Q: What does CCSD(T)//ωB97X-D3(BJ) give for the gas-phase dissociative ionization e⁻ + TaCl2(OEt) → TaCl(OEt)⁺ + Cl + 2 e⁻ (remark: not checked against measurements; a ground state's spin is unsure)?
A: The thermochemical threshold energy at 0 K is 11.91 eV.